Computed values

We ran PBEsol on the Si3C2Ge(11-20) surface (P3m1, no. 156) (t_film = 4.9 Å) and found that its surface energy σ is 1.11 J m-2.